Calculated properties

Compound; System; Functional; Remark; Result
amorphous Si94Zr6 oxide; -; r²SCAN+rVV10; a learned potential made the glass; "electronic contribution to the dielectric constant 2.23; static dielectric constant 4.09"
amorphous Si77Zn23 oxide; -; r²SCAN; a learned potential made the glass; static dielectric constant 5.115
non-crystalline SiO2; point defect C_Si, averaged over sites; HSE; "this method missed its lab check; a learned potential made the glass; HSE06 spreads holes too much in silica"; "Et − EV, vertical transition +1 → 0 3.82 eV; vertical charge transition level below the CBM, charge +1 to 0 3.67 eV; Et − EV, vertical transition -1 → 0 3.35 eV; vertical charge transition level below the CBM, charge -1 to 0 4.14 eV; Et − EV, vertical transition -2 → -1 3.68 eV; vertical charge transition level below the CBM, charge -2 to -1 3.82 eV"
non-crystalline Si28.8Ca6.8O64.4; -; r²SCAN+rVV10; "a learned potential made the glass; the cells have voids"; "300 K min. thermal conductivity (Cahill-Pohl) 1.0 W/m-K; Cahill–Pohl κ_min in the high-temperature limit 1.2 W/m-K; longitudinal sound velocity 5.86 km s⁻¹; shear wave velocity 3.41 km s⁻¹"
non-crystalline Al18.1Zr11.7La7.9O62.3; -; r²SCAN+rVV10; a learned potential made the glass; "cv (harmonic, 500 K) 0.596 J/g·K; cv (harmonic, 600 K) 0.620 J/g·K"
non-crystalline Al–Mg–O–N (43.2 at.% Al, 2.8 at.% Mg, 27 at.% O and 27 at.% N); -; r²SCAN+rVV10; a learned potential made the glass; "cv (harmonic, 100 K) 0.201 J/g·K; cv (harmonic, 150 K) 0.375 J/g·K; cv (harmonic, 200 K) 0.534 J/g·K; cv (harmonic, 250 K) 0.667 J/g·K; cv (harmonic, 300 K) 0.774 J/g·K; cv (harmonic, 400 K) 0.921 J/g·K"
non-crystalline Al17.4Ge14.5Zr4.3O63.8; -; r²SCAN+rVV10; a learned potential made the glass; "mass density ρm 4.124 g/cc; elastic modulus (E) 123.217 GPa; mean cationic coordination number ⟨CN⟩ 4.845; average bond length 1.863 Å; formation energy -2.626 eV/atom"
non-crystalline Sn27Si4.1Al2.7O66.2; -; r²SCAN+rVV10; a learned potential made the glass; "cv (harmonic, 500 K) 0.488 J/g·K; cv (harmonic, 600 K) 0.508 J/g·K"
a-NiFeCu (atomic ratio Ni:Fe:Cu = 60:34:6); -; r²SCAN; "a learned potential made the glass; some cells are partly ordered; this method failed its lab check"; κph at 300 K 1 W/m-K
non-crystalline Hf–Y–Al–O–N (22.8 at.% Hf, 8.3 at.% Y, 6.8 at.% Al, 49.7 at.% O and 12.4 at.% N); -; r²SCAN; a learned potential made the glass; static dielectric constant 17.943
amorphous Sb24S50Te26; -; r²SCAN+rVV10; "a learned potential made the glass; its conductivities tend to be high"; "300 K min. thermal conductivity (Cahill-Pohl) 0.30 W/m-K; Cahill–Pohl κ_min in the high-temperature limit 0.30 W/m-K; longitudinal sound velocity 2.49 km s⁻¹; shear wave velocity 1.35 km s⁻¹"
amorphous Cu31Zr27Zn26Si16; -; r²SCAN; "a learned potential made the glass; some cells are partly ordered; this method failed its lab check"; "thermal conductivity κ at 100 K 1.65 W/m-K; thermal conductivity κ at 150 K 2.32 W/m-K; thermal conductivity κ at 200 K 2.96 W/m-K; thermal conductivity κ at 250 K 3.58 W/m-K; thermal conductivity κ at 400 K 5.45 W/m-K; thermal conductivity κ at 500 K 6.70 W/m-K"
non-crystalline C:H (88 at.% C and 12 at.% H, mass density 3.036 g cm⁻³); -; r²SCAN+rVV10; "a learned potential made the glass; the glass is under strong stress"; "cv (harmonic, 100 K) 0.0460 J/g·K; cv (harmonic, 150 K) 0.144 J/g·K; cv (harmonic, 200 K) 0.287 J/g·K; cv (harmonic, 250 K) 0.457 J/g·K; cv (harmonic, 300 K) 0.635 J/g·K; cv (harmonic, 400 K) 0.972 J/g·K"
a-TiZrSi (atomic ratio Ti:Zr:Si = 43:30:27); -; r²SCAN; "a learned potential made the glass; this method failed its lab check"; "total thermal conductivity (300 K) 4.29 W/m-K; electronic thermal conductivity at 300 K 3.68 W/m-K; κph at 300 K 0.61 W/m-K"
amorphous MgAl2O4; C on O's site, mean over sites; HSE; "this method missed its lab check; a learned potential made the glass; only 3 of 6 sites gave a value"; "Et − EV, vertical transition 0 → -1 4.86 eV; vertical charge transition level below the CBM, charge 0 to -1 0.33 eV"
non-crystalline AsS (atomic ratio As:S = 18:82); -; r²SCAN+rVV10; "a learned potential made the glass; this method failed its lab check; its conductivities tend to be low"; vibrational thermal conductivity at 600 K in the Allen–Feldman model 0.158 W/m-K